Simulation summary

* ordered Mg0.5Hg0.5Se [Pmn21], neutral missing mercury atom, Hg-rich regime: r²SCAN+rVV10 defect formation energy 2.3 eV
* Zr8C4N3 [C2/m], neutral N vacancy, N-rich: r2SCAN meta-GGA defect formation energy 3.6 eV
* Sc4ZrN5 [I4/m], neutral missing nitrogen atom, N-rich regime: r2SCAN meta-GGA defect formation energy 4.4 eV
* KLaGeSe4 [P21], neutral missing selenium atom, Se-rich regime: r²SCAN+rVV10 defect formation energy 1.6 eV